Simulation summary

| Formula | Space group | Functional | Result |
|---|---|---|---|
| danburite (CaSi₂B₂O₈) | - | DD-r²SCANH | smallest vertical gap relative to the band gap E_g, both from DD-r2SCANH 0.00 eV |
| monoclinic NaSr₃Hf₂Ta₃N₁₀ | No. 5 | r2SCAN meta-GGA | magnetization M 0.00 μ_B/atom |
| monoclinic NaYAgScO₄ | No. 11 | r2SCAN meta-GGA | mean atomic volume 13.9 Å3/atom |
| monoclinic Na₂GaAlO₄ | No. 7 | HSE06 hybrid DFT | calculated VBM–CBM gap 5.26 eV |
| LiNbO3-type zinc tin trioxide | No. 161 | HSE06 hybrid DFT | ΔH_f -1.59 eV/atom |
| trigonal BiAl₂O₃F₃ | No. 157 | r²SCAN+rVV10 | magnetization M 0.00 μ_B/atom |
| monoclinic Gd₂MoO₆ | - | r²SCAN+rVV10 | shear modulus of elasticity 57 GPa; elastic modulus 148 GPa |
| Ta3ReSi2 | P-62m | a learned potential, on a structure that the potential relaxed and DFT didn't | volume of the MLFF-optimized structure without DFT optimization 15.35 Å3/atom; MLIP formation energy (MLIP-relaxed structure, no DFT relaxation) -0.522 eV/atom; MLIP energy above competing phases (MLIP-relaxed structure, no DFT relaxation) 65 meV per atom |